Within HSE06 ΔSCF on r2SCAN geometries, an O atom (neighbours Zn at 1.87 Å (which has 4 O), In at 2.04 Å (5 O), In at 2.10 Å (4 O); 2.84 Å from the defect) at interstitial H (charge -1; as H on metal; nearest metals In at 1.7 Å, Ga at 2.8 Å, Ga at 3.5 Å and Zn at 3.7 Å) in reduced-density amorphous InGaZnO$_4$ (ρ = 4.75 g cm⁻³) (remark: not checked against measurements; a learned potential made the glass; usually not the lowest form at this charge; without the cell's charged background, about 0.2 eV higher per unit of positive charge) is found to have a core-electron binding energy shift ΔCEBE of O 1s from the O mean in the defect-free film of -1.02 eV.

An I atom (bonded to Si; one of 2 alike) of intact adsorbed SiI4 on bare RuAl(110) (coverage 1.00 per nm²) was studied in PBEsol ΔSCF on r2SCAN+rVV10 geometries (remark: not checked against measurements; at best metastable, as a reacted form is lower; a charge-transfer final state, so the main line may lie higher), where its I 3d5/2 CLS vs. Si-bonded I in gas-phase SiI$_4$ (WF of the adsorbate-free surface added) equals -2.66 eV.

3-atom Pd cluster on the Cu(100) surface (lowest-energy structure found, unreacted with the surface) was studied in r2SCAN+rVV10 (remark: this method missed its lab check), where its E$_b$ = [n E$_{adatom}$/slab − E$_{cluster}$/slab − (n − 1) E$_{slab}$]/n equals 0.20 eV, its detachment energy of one atom to an isolated adatom equals 0.34 eV and its E$_b$/n relative to isolated gas-phase atoms (positive = bound) equals 4.18 eV.

A Pt$_{Mo}$ center in molybdenite (molybdenum(IV) sulfide) (#194) was studied in DD-RSH-CAM (remark: spin-orbit coupling matters here, and is left out; less sure for a partly filled d or f shell; a charge may not be stable), where its E(+1/0) - E$_{VBM}$ equals 0.04 eV, its E$_{CBM}$ - E(+1/0) equals 1.43 eV, its E(-1/-2) - E$_{VBM}$ equals 1.37 eV and its E$_{CBM}$ - E(-1/-2) equals 0.10 eV.